Simulation summary

* Bi₃SbTe₆ (R3̄m, #166), interstitial H (Hᵢ), chemically ordered alloy: DFT-HSE06 shortest H–Te separation, defect charge +1 1.73 Å, shortest H–Sb separation, defect charge -1 1.72 Å